{"compound": "SrZn2As2", "space_group": "P-3m1", "method": "PBE", "formation energy [eV per atom]": -0.66}